Σ17 (334)/[1-10] symmetric tilt GB in a bcc W bicrystal | r2SCAN (remark: not checked against measurements) | work of separation per unit area: 5.14 J m⁻²
single Cu adatom on Ru(0001) with Ge in a quarter of its top layer | PBEsol (remark: not checked against measurements; the added element's arrangement is assumed) | adatom migration barrier for hopping in the most favourable direction: 0.249 eV
Ge(100)-(2×1) with one OH and one H per dimer, all OH on the same side of the dimer row, reaction O-H* + SiH2(NEt2)2 → O-SiH2(NEt2)* + HNEt2 (first ligand exchange), 1.28 nm² cell | ωB97M-V//r2SCAN+rVV10 (remark: r2SCAN+rVV10 missed its lab check on barriers; crowded by its periodic images) | transition-state energy relative to the adsorbed state: 0.53 eV | transition-state energy relative to the separated reactants: -0.37 eV | reverse barrier from the adsorbed products: 1.06 eV | overall kinetic barrier for reaction and desorption (largest cumulative climb between any state and a later one): 0.53 eV
isolated slab with 10 metal-atom layers built from bulk P21/c Hf0.5Zr0.5O2 in the (110) orientation, Hf and Zr in alternate planes, bare | r2SCAN+rVV10 (remark: not checked against measurements) | effective CN in cation plane 1, counted from the surface of higher vacuum energy: 5.3 | effective CN in cation plane 2, counted from the surface of higher vacuum energy: 6.5 | effective CN in cation plane 3, counted from the surface of higher vacuum energy: 6.7 | effective CN in cation plane 4, counted from the surface of higher vacuum energy: 6.7 | effective CN in cation plane 5, counted from the surface of higher vacuum energy: 6.8 | effective CN in cation plane 6, counted from the surface of higher vacuum energy: 6.7